First-principles data

tetragonal NiFe (P42/mmc), starting symmetry: Pmmm; HISS (remark: doubtful: it includes the strain energy of another functional's geometry); energy relative to the P42/mmc structure: -0.10 meV/atom
PtS (F-43m); M06-SX (remark: doubtful: it includes the strain energy of another functional's geometry); energy relative to the P42/mmc structure: 835.8 meV/atom